DFT results

We ran r²SCAN+U shifted to the HSE06 gap on Bi6FeNb3O18 [#1] and found that its RI (long-wavelength limit) is 2.34, its high-frequency dielectric constant is 5.47, its refractive index n (λ = 589 nm) is 2.42, its birefringence Δn at long wavelengths is 0.057, its birefringence at 589 nm is 0.066 and its Abbe number (νd) is 22.
We ran r²SCAN+rVV10 shifted to the HSE06 gap on Cs2ReI4Br2 [#12] and found that its RI (long-wavelength limit) is 2.15, its high-frequency dielectric constant is 4.63, its refractive index n (λ = 589 nm) is 2.39, its birefringence Δn at long wavelengths is 0.135, its birefringence at 589 nm is 0.299 and its photon energy at which the direct absorption coefficient reaches 1 μm⁻¹ is 2.41 eV.
When Sr2InSe4 [P-1] is calculated with r²SCAN+rVV10 shifted to the HSE06 gap, the RI (long-wavelength limit) is 2.42, the high-frequency dielectric constant is 5.85, the refractive index n (λ = 589 nm) is 2.60, the birefringence Δn at long wavelengths is 0.094, the birefringence at 589 nm is 0.201 and the photon energy at which the direct absorption coefficient reaches 1 μm⁻¹ is 1.88 eV.
When CuGa3P2Se2 [P-4m2] is calculated with r²SCAN shifted to the HSE06 gap, the RI (long-wavelength limit) is 2.89, the high-frequency dielectric constant is 8.33, the refractive index n (λ = 589 nm) is 3.27, the birefringence Δn at long wavelengths is 0.079, the birefringence at 589 nm is 0.144 and the photon energy at which the direct absorption coefficient reaches 1 μm⁻¹ is 1.66 eV.
When K2CeYSe4 [#10] is calculated with r²SCAN+rVV10 shifted to the HSE06 gap, the RI (long-wavelength limit) is 2.09, the high-frequency dielectric constant is 4.36, the refractive index n (λ = 589 nm) is 2.16, the birefringence Δn at long wavelengths is 0.101, the birefringence at 589 nm is 0.120 and the Abbe number (νd) is 21.
When K4W2O6S2·3H2O [#15] is calculated with r²SCAN shifted to the HSE06 gap, the RI (long-wavelength limit) is 1.73, the high-frequency dielectric constant is 3.01, the refractive index n (λ = 589 nm) is 1.77, the birefringence Δn at long wavelengths is 0.080, the birefringence at 589 nm is 0.097 and the Abbe number (νd) is 27.
We ran r²SCAN shifted to the HSE06 gap on InNb3(PO4)6 [#146] and found that its RI (long-wavelength limit) is 1.77, its high-frequency dielectric constant is 3.14, its refractive index n (λ = 589 nm) is 1.81, its birefringence Δn at long wavelengths is 0.012, its birefringence at 589 nm is 0.013 and its Abbe number (νd) is 24.
We ran r²SCAN+rVV10 shifted to the HSE06 gap on Na2PbAt4 [Cmmm] and found that its RI (long-wavelength limit) is 2.31, its high-frequency dielectric constant is 5.36, its refractive index n (λ = 589 nm) is 2.50, its birefringence Δn at long wavelengths is 0.015, its birefringence at 589 nm is 0.029 and its Abbe number (νd) is 8.9.